Computed values

LAK gives MgSiPAs (space group #160) (-3% biaxial strain in the (0001) plane) a mean atomic volume of 21.8 A^3/atom.
PET-OMat-S (machine-learned potential) gives In2GaP3 (space group Imm2) (-2.4% uniaxial strain along [001]) a mean atomic volume of 24.3 A^3/atom.
MACE-MPA-0+D3(BJ) (machine-learned potential) gives MgLu2O4 (space group I4/mmm) a mean atomic volume of 11.2 A^3/atom.
MACE-MPA-0 (machine-learned potential) gives Zr<sub>5</sub>SnBa<sub>4</sub>O<sub>15</sub> (space group #65) a mean atomic volume of 15.3 A^3/atom.